Within r²SCAN, Fe2AsTe (space group P63/mmc) (remark: doubtful: it relaxed to a cell whose proportions differ from the given one's by over 8%) is found to have a formation energy per atom of 0.21 eV/atom.

Within SG4, Ca3SnF2 (space group Cmcm) (pressurized to 1 GPa) (remark: doubtful) is found to have a CBM effective mass of 0.44 m0.

YbNi2As2 (space group I4/mmm) (under biaxial strain of +2% in the (100) plane) was studied in r²SCAN, where its elastic strain energy equals 8.133 meV atom⁻¹ and its avg. in-plane stress (+ = tension) equals 3.923 GPa.

PdV7Ge4 (space group P-3m1) was studied in r²SCAN, where its density of states within about 0.4 eV of the Fermi energy equals 0.902 states/eV per atom.